First-principles data

Within r2SCAN+rVV10, the reaction AsH3(g) + H* → AsH2* + H2(g) (exchange with a surface group; the two bonds swap partners) at a surface Si atom on Si(110) surface covered with adsorbed hydrogen (lateral cell area of 1.25 nm²) is found to have a R(As-Si) in the transition-state geometry, new bond of 2.83 Å, a transition-state interatomic distance of the H–H bond made in the reaction of 0.94 Å, a TS bond length of the As–H bond that is cleaved of 1.82 Å, a TS bond length of the Si–H bond that is cleaved of 1.82 Å and a lower bound on the TS imaginary frequency of 899 cm^-1.